Compound & System & Functional & Remark & Result \\
\hline
gas-phase reaction WHBr3 → WBr2 + HBr & - & CCSD(T)//PBE0-D3(BJ) & not checked against measurements; the program warned about an electronic state; the products need a change of spin & one-step enthalpic barrier at 298 K 309.0 kJ/mol \\
gas-phase reaction CH3C(CH2)NC(CH3)NCCH2 → CH3C(CH2)NCCH2 + CH2CNH & - & PBE0-D3(BJ) & the same calculation in ωB97M-V missed its lab check on main-group barriers & enthalpy barrier at 298 K for one step 232.7 kJ/mol; transition-state entropy relative to reactants at 298 K and 1 bar, one step 17 J/(mol K) \\
gas-phase reaction Rh(thd)3 + NH3 → Rh(NH2)(thd)2 + Hthd & thd: 2,2,6,6-tetramethyl-3,5-heptanedionato & ωB97M(2)//PBE0-D3(BJ) & not checked against measurements; the saddle lies below the separated products; a lower saddle may have been missed; the barrier from the reactants' complex may be much higher & Δ‡H (one step, 298 K, from separated reactants) 121.3 kJ/mol \\
gas-phase reaction TiCl3(NHMe) → TiHCl3 + HN=CH2 & - & ωB97M(2)//PBE0-D3(BJ) & not checked against measurements; the saddle lies below the separated products & one-step enthalpic barrier at 298 K 211.9 kJ/mol \\
gas-phase reaction of MoCl4 with NH3 giving the oxidative-addition product MoH(NH2)Cl4 & - & ωB97M-V//ωB97X-D3(BJ) & this method missed its lab check on activation energies & activation enthalpy at 298 K relative to the separated reactants on the triplet surface 266.2 kJ/mol \\
gas-phase reaction AlH2(vinyl) → AlH3 + C2H2 & - & ωB97M(2)//PBE0-D3(BJ) & not checked against measurements & one-step enthalpic barrier at 298 K 186.8 kJ/mol \\
gas-phase silylation MoH2Cp2 + SiH2Cl2 → MoH(SiHCl2)Cp2 + H2 & - & PW6B95-D3(BJ)//ωB97X-D3(BJ) & not checked against measurements & activation enthalpy at 298 K relative to the separated reactants on the singlet surface 144.1 kJ/mol \\
gas-phase reaction GeH3(iPr) → GeH4 + propene & - & ωB97M(2)//ωB97M-V & not checked against measurements & one-step enthalpic barrier at 298 K 404.2 kJ/mol \\
gas-phase reaction HCl + SiH3OSiOSiH3 → SiHCl(OSiH3)2 & second reactant: a molecular model of a twofold Si, which is a silylene; surface modeled: silica & PW6B95-D3(BJ)//ωB97X-D3(BJ) & not checked against measurements & activation enthalpy at 298 K relative to the separated reactants on the singlet surface 42.9 kJ/mol \\
gas-phase reaction Ti(CH3)2Cp2 → TiCp2 + C2H6 & - & r²SCAN-D4//PBE0-D3(BJ) & the same calculation in ωB97M-V missed its lab check on main-group barriers; the products need a change of spin & enthalpy barrier at 298 K for one step 161.5 kJ/mol \\
Cu + SiH3I product channel of the gas-phase CuI + SiH3 reaction & - & CCSD(T)//ωB97X-D3(BJ) & the same calculation in ωB97M-V missed its lab check on activation energies; the saddle lies below the separated products; its basis overbinds saddles with such heavy atoms, so the barrier is probably too low & activation enthalpy ΔH‡ at 298 K for the doublet pathway from isolated reactants -45.5 kJ/mol \\
gas-phase protolysis Rh(acac)3 + HI → Rh(acac)2I + Hacac & Hacac: acetylacetone (enol), acac: acetylacetonate & PW6B95-D3(BJ)//ωB97X-D3(BJ) & the same calculation in ωB97M-V missed its lab check on activation energies & activation enthalpy at 298 K relative to the separated reactants on the singlet surface 68.3 kJ/mol \\
gas-phase reaction MoCp2H2 + NH3 → MoCpH2(NH2) + CpH & - & ωB97M(2)//PBE0-D3(BJ) & not checked against measurements; the saddle lies below the separated products; the barrier from the reactants' complex may be much higher & Δ‡H (one step, 298 K, from separated reactants) 217.2 kJ/mol \\
gas-phase reaction CrO2(OiPr)2 → CrO2(OH)(OiPr) + propene & - & r²SCAN-D4//PBE0-D3(BJ) & not checked against measurements & one-step enthalpic barrier at 298 K 198.4 kJ/mol \\
the gas-phase reaction Ru(dmpd)2 + H2 → Ru(dmpd)H + Hdmpd & dmpd: 2,4-dimethylpentadienyl & ωB97M(2)//PBE0-D3(BJ) & not checked against measurements; the saddle lies below the separated products; oxidative addition wasn't searched & Δ‡H (one step, 298 K, from separated reactants) 118.7 kJ/mol \\
gas-phase reaction CoHBr → Co + HBr & - & r²SCAN-D4//PBE0-D3(BJ) & not checked against measurements; the saddle lies below the separated products & one-step enthalpic barrier at 298 K 188.7 kJ/mol \\
Nb(CH3)3Cl2 + Si2H6 → Nb(SiH3)(CH3)3Cl + SiH3Cl (silylation, gas phase) & - & PBE0-D3(BJ)//ωB97X-D3(BJ) & not checked against measurements & activation enthalpy at 298 K relative to the separated reactants on the singlet surface 152.2 kJ/mol \\
the gas-phase reaction Al(CH3CH(CH2)CH3)2(acac) → Al(CH3C(O)CHC(CH2)O)(CH3CH(CH2)CH3) + CH3CH(CH3)CH3 & acac: acetylacetonate & CCSD(T)//PBE0-D3(BJ) & the same calculation in ωB97M-V missed its lab check on main-group barriers & enthalpy barrier at 298 K for one step 220.1 kJ/mol \\
gas-phase protolysis Ir(acac)(CO)2 + HN(CH3)2 → Ir(N(CH3)2)(CO)2 + Hacac & Hacac: acetylacetone (enol), acac: acetylacetonate & r²SCAN-D4//ωB97X-D3(BJ) & the same calculation in ωB97M-V missed its lab check on activation energies; the saddle lies below the separated products; a lower saddle may exist & activation enthalpy at 298 K relative to the separated reactants on the singlet surface 79.1 kJ/mol \\
gas-phase reaction Zn(NMe2)2 + NH3 → Zn(NH2)(NMe2) + HNMe2 & - & ωB97M-V//PBE0-D3(BJ) & not checked against measurements; the barrier from the reactants' complex may be much higher & Δ‡H (one step, 298 K, from separated reactants) 3.8 kJ/mol; single-step Gibbs energy of the transition state relative to separated reactants at 298 K and 1 bar 48 kJ/mol; single-step Gibbs energy of the transition state relative to separated reactants at 500 K and 1 bar 78 kJ/mol; single-step Gibbs energy of the transition state relative to separated reactants at 700 K and 1 bar 107 kJ/mol \\
the gas-phase reaction Hf(CH3O)3Cp + SiH3NHSiH3 → Hf(N(SiH3)2)(CH3O)3 + CpH & second reactant: a molecular model of an imide bridge; surface modeled: silicon nitride & PBE0-D3(BJ)//ωB97X-D3(BJ) & not checked against measurements & activation enthalpy at 298 K relative to the separated reactants on the singlet surface 84.1 kJ/mol \\
HfCl4 + SiCl3 → HfCl3 + SiCl4 (abstraction, gas phase) & - & PBE0-D3(BJ)//ωB97X-D3(BJ) & the same calculation in ωB97M-V missed its lab check on activation energies; the saddle lies below the separated products; strong spin-orbit coupling is left out & activation enthalpy ΔH‡ at 298 K for the doublet pathway from isolated reactants 21.2 kJ/mol \\
gas-phase reaction CH3CH(CH3)CHC(CH3)CH3 → Hdmpd + H2 & Hdmpd: 2,4-dimethyl-1,3-pentadiene & CCSD(T)//PBE0-D3(BJ) & the same calculation in ωB97M-V missed its lab check on main-group barriers & enthalpy barrier at 298 K for one step 271.6 kJ/mol \\
gas-phase reaction BEt3 → BHEt2 + C2H4 & - & PBE0-D3(BJ)//ωB97M-V & the same calculation in ωB97M-V missed its lab check; the saddle lies below the separated products & one-step enthalpic barrier at 298 K 136.6 kJ/mol \\